Computed values

La2CoNiO6 in R-3, No. 148, sheared by +1.2% between the [11-20] and [1-100] axes by MACE-MPA-0 (machine-learned potential) => energy relative to the unstrained cell 0.284 meV/atom, shear stress 0.639 GPa
NaSbTe2 in P4mm, No. 99 by TASK (remark: doubtful: the gap is so narrow that the bands may be inverted) => mean electron effective mass 0.06 electron masses
hexagonal diamond silicon in P6_3/mmc, No. 194, +1% uniaxial deformation along [0001], cell otherwise fixed by GFN1-xTB (tight binding) => energy relative to the unstrained cell 1.151 meV/atom, uniaxial stress, positive in tension 1.651 GPa
ZrHf3CN3 in Amm2 by PBEsol => density of states within about 0.2 eV of the Fermi level 0.261 states/eV per atom, shear modulus (Hill average) 177.5 GPa, Young's modulus (Hill average) 437.0 GPa, Poisson's ratio (Hill average) 0.231, longitudinal speed of sound in a polycrystal 6.490 km/s, transverse speed of sound in a polycrystal 3.838 km/s
MoIrGeSi in P4mm, No. 99 by PET-OMat-S (machine-learned potential) => volume 14.3 Å³ per atom
Al3PSb2 in I-4m2, -1.5% biaxial strain in the (001) plane by PBEsol => volume 25.5 Å³ per atom
CaMg2Sb2 in P-3m1, No. 164, (0001) in-plane biaxial strain of +3%, no out-of-plane cell relaxation by LDA => mean electron effective mass 0.29 electron masses
Al2PAs in R3m by PBEsol => static dielectric constant 11.0